Crystal, Space group, System, Functional, Result
HfZr₂Ag, "P4/mmm, tetragonal", "(110) face, film thickness 11.1 Å", HSE, work function 3.80 eV
Ti₄TaMn, "C2/m, monoclinic", -, optPBE-vdW, density of states within about 0.2 eV of the Fermi level 0.975 states/eV per atom
TiVWCo₉, "R3m, rhombohedral", -, GGA-PBEsol, density of states within about 0.4 eV of the Fermi level 1.108 states/eV per atom
ZrNiSi₂, "Cmcm, orthorhombic", "Al incorporated on the Ni sublattice, 1 of 8 replaced", HSE, substitution energy 3.61 eV